Simulation summary

r2SCAN on HSE06 geometries gives P<sub>C</sub>–O<sub>i</sub> in 4H-SiC (P6<sub>3</sub>mc) (4H polytype, charge 0, spin 1/2, on the quasi-cubic site of C, about C1 symmetry, nucleus: C with 4 Si at 1.84 to 1.89 Å, 1.87 Å from the atom with the most spin) (remark: this charge is never the stable one; probably depends on the cell's size; sensitive to the k-mesh; rough, as it's sensitive to the k-mesh; in a test radical the isotropic part was over 25% off the all-electron value) an isotropic HFCC for ¹³C of 58.4 MHz and a dipolar ¹³C hyperfine coupling constant T (A∥ = a<sub>iso</sub> + 2T) of 0.82 MHz.
r2SCAN on HSE06 geometries gives Mg on C's site next to S on C's site in C (Fd-3m) (charge +1, spin 1/2, about C3v symmetry, nucleus: C with 4 C at 1.54 to 1.57 Å, 2.55 Å from the atom with the most spin, mean of 3 alike) (remark: in a test radical the isotropic part was over 25% off the all-electron value) an isotropic HFCC for ¹³C of 11.4 MHz and a dipolar ¹³C hyperfine coupling constant T (A∥ = a<sub>iso</sub> + 2T) of 0.65 MHz.